CrC (space group Fm-3m), Nb substituting for Cr, 1 in 16 | PBE | lattice constant a 4.134 Å | mean distance between the dopant and its 6 nearest neighbours 2.142 Å | volumetric strain based on volume per atom 2.356 %
Ta3NbN4O4 (space group Cm), Ti substituting for Ta (site 1 of 3), 1 in 12 | r2SCAN | lattice constant a 12.99 Å | unit cell dimension b 3.855 Å | unit-cell edge length c 6.737 Å | mean distance between the dopant and its 6 nearest neighbours 2.030 Å | volumetric strain based on volume per atom -0.454 %
Hf₇TiC₄N₄ (space group #25) | PBE | lattice constant a 3.236 Å | unit cell dimension b 9.075 Å | unit-cell edge length c 6.479 Å
HfTaNb2C4 (space group P4/mmm) | PBEsol | lattice constant a 4.481 Å | unit-cell edge length c 4.482 Å
Hf₂Zr₂TiN₅ (hafnium zirconium titanium nitride) (space group #166), B-for-N substitution (next to 3 Hf and 3 Zr), 20% B | PBEsol | lattice constant a 3.199 Å | unit-cell edge length c 39.24 Å | mean distance between the dopant and its 6 nearest neighbours 2.332 Å | volumetric strain based on volume per atom 4.031 %
Mn5Si3-type Y₅Si₃, Bi-for-Si substitution, 16.7% Bi | r2SCAN | lattice constant a 8.558 Å | unit-cell edge length c 6.408 Å | mean distance between the dopant and its 11 nearest neighbours 3.302 Å | volumetric strain based on volume per atom 2.790 %
L1₁-ordered PtCu | r2SCAN | lattice constant a 2.724 Å | unit-cell edge length c 12.75 Å [measured: a = 2.7, c = 12.9 Å (L1_1 (rhombohedral, ordered))]
As4P3Br3 (space group Cm) | PBE+D3(BJ) | lattice constant a 13.08 Å | unit cell dimension b 3.617 Å | unit-cell edge length c 10.59 Å | volumetric mass density 4.208 g/cc | average nearest-neighbour interatomic distance 2.506 Å | β (conventional cell) 94.94 degrees
TaNbCN (space group #186), under -0.8% of biaxial strain in the (0001) plane | PBEsol | lattice constant a 3.076 Å | unit-cell edge length c 10.60 Å
HfC (hafnium carbide) (space group #186), B-for-C substitution (5-fold site), 1 in 16 | PBEsol | lattice constant a 3.791 Å | unit-cell edge length c 9.304 Å | mean distance between the dopant and its 5 nearest neighbours 2.278 Å | volumetric strain based on volume per atom 1.896 %
WIr₃O₈ (tungsten iridium oxide) (space group #65), As-for-O substitution (site 1 of 3), 1 in 16 | PBE | lattice constant a 6.745 Å | unit cell dimension b 6.539 Å | unit-cell edge length c 6.419 Å | mean distance between the dopant and its 3 nearest neighbours 2.219 Å | volumetric strain based on volume per atom 5.359 %
halite (NaCl) | PBE | lattice constant a 5.704 Å [measured: a = 5.639 Å (sodium chloride structure, 298 K)]
Mg₂Co₃Ni₃C₂ (magnesium cobalt nickel carbide) (space group #115) | PBEsol | lattice constant a 3.741 Å | unit-cell edge length c 7.512 Å
intermetallic WTaCuAl₅ (space group #123), Zn-for-Cu substitution, 1 in 4 | PBE | lattice constant a 3.806 Å | unit-cell edge length c 8.450 Å | mean distance between the dopant and its 12 nearest neighbours 2.786 Å | volumetric strain based on volume per atom 0.272 %
InTe (indium telluride), Sb-for-Te substitution in a sheet, 1 in 18 | r2SCAN | lattice constant a 4.359 Å | thickness d from the bottommost to the topmost atom 5.543 Å | mean distance between the dopant and its 3 nearest neighbours 2.793 Å | relative change in area per atom 0.948 %
CdZnS₂ (cadmium zinc sulfide) (space group #156), Se-for-S substitution (next to 3 Cd and 1 Zn), 1 in 18 | PBEsol | lattice constant a 3.946 Å | unit-cell edge length c 6.553 Å | mean distance between the dopant and its 4 nearest neighbours 2.534 Å | volumetric strain based on volume per atom 0.773 %
Ir₂ZnSi₂ (iridium zinc silicide) (space group #164) | PBE | lattice constant a 4.001 Å | unit-cell edge length c 5.493 Å
Hf₃TiAl₂C₂ (hafnium titanium aluminum carbide) (space group #156) | r2SCAN | lattice constant a 3.215 Å | unit-cell edge length c 14.18 Å
rhombohedral SbI₃ (space group #148), Zn-for-Sb substitution, 12.5% Zn | r2SCAN+D3(BJ) | lattice constant a 7.354 Å | unit-cell edge length c 20.76 Å | mean distance between the dopant and its 6 nearest neighbours 2.855 Å | volumetric strain based on volume per atom -2.680 %
In3GaAs4 (space group R3m) | PBE | lattice constant a 4.304 Å | unit-cell edge length c 42.18 Å
Ge₂SbBiTe₅ (space group #156), As-for-Te substitution (next to 3 Bi), 20% As | rev-vdW-DF2 | lattice constant a 4.192 Å | unit-cell edge length c 17.11 Å | mean distance between the dopant and its 3 nearest neighbours 2.835 Å | volumetric strain based on volume per atom -5.742 %
Cu2Sb-type MnAlGe (space group P4/nmm) | PBEsol | lattice constant a 3.860 Å | unit-cell edge length c 5.831 Å [measured: a = 3.914, c = 5.933 Å (Cu2Sb type)]
Nb₄NiSi (niobium nickel silicide) (space group #124) | PBEsol | lattice constant a 6.165 Å | unit-cell edge length c 4.924 Å | volumetric mass density 8.134 g/cc | average nearest-neighbour interatomic distance 2.552 Å | average nearest-neighbor distance around Si (CN = 10) 2.618 Å
C14 Fe₂W | PBEsol (remark: doubtful) | lattice constant a 4.618 Å | unit-cell edge length c 7.648 Å [measured: a = 4.739, c = 7.716 Å (hexagonal)]
AlGa₃N₄ (aluminum gallium nitride) (space group #8) | PBEsol | lattice constant a 11.65 Å | unit cell dimension b 3.164 Å | unit-cell edge length c 5.477 Å | volumetric mass density 5.445 g/cc | average nearest-neighbour interatomic distance 1.920 Å | average nearest-neighbor distance around Al (CN = 4) 1.903 Å
Co₈Si₃Ge (space group #6) | PBE | lattice constant a 4.931 Å | unit cell dimension b 3.736 Å | unit-cell edge length c 7.088 Å
hcp Pt | r2SCAN | lattice constant a 2.737 Å | unit-cell edge length c 4.766 Å
Ga₃AlO₆ (gallium aluminum oxide) (space group #146), Si-for-Al substitution, 1 in 4 | PBEsol | lattice constant a 4.966 Å | unit-cell edge length c 13.37 Å | mean distance between the dopant and its 6 nearest neighbours 1.829 Å | volumetric strain based on volume per atom 0.952 %
hcp Co (space group #194) | PBEsol | lattice constant a 2.455 Å | unit-cell edge length c 3.971 Å | volumetric mass density 9.442 g/cc | average nearest-neighbour interatomic distance 2.440 Å | average nearest-neighbor distance around Co (CN = 12) 2.447 Å [measured: a = 2.507, c = 4.07 Å (hcp, 298 K, average of several determinations), density 8.85 g/cm³ (ε, hexagonal)]
AlGa₃As₄ (aluminum gallium arsenide) (space group #221) | PBEsol | lattice constant a 5.290 Å
PbSnSeTe (space group #160), Sb-for-Te substitution, 25% Sb | PBEsol | lattice constant a 4.351 Å | unit-cell edge length c 21.33 Å | mean distance between the dopant and its 6 nearest neighbours 3.094 Å | volumetric strain based on volume per atom -1.848 %
Sb₂SSeI₂ (space group #11), Pb-for-Sb substitution (5-fold site), 25% Pb | PBE+D3(BJ) | lattice constant a 8.825 Å | unit cell dimension b 4.032 Å | unit-cell edge length c 10.29 Å | mean distance between the dopant and its 5 nearest neighbours 3.116 Å | volumetric strain based on volume per atom 2.274 %